Compound; Symmetry; measured; Theory; Remark; Result
trigonal La₃MoSi₆O₁₈; P3, No. 143; -; HSE06; -; calculated least direct gap 3.70 eV
rhombohedral NdFe₃(BO₃)₄; R32, No. 155; -; r2SCAN+U; 4f levels left out; calculated least direct gap 2.66 eV
monoclinic Ag₂CdSnS₄; Pm, No. 6; -; HSE06; -; calculated least direct gap 0.42 eV
gamma-CuI; F-43m; band gap 2.95 eV (298 K), band gap 2.95 eV (sphalerite, 298 K, direct); HSE06; -; "calculated least direct gap 2.72 eV; calculated band gap with spin-orbit coupling 2.49 eV"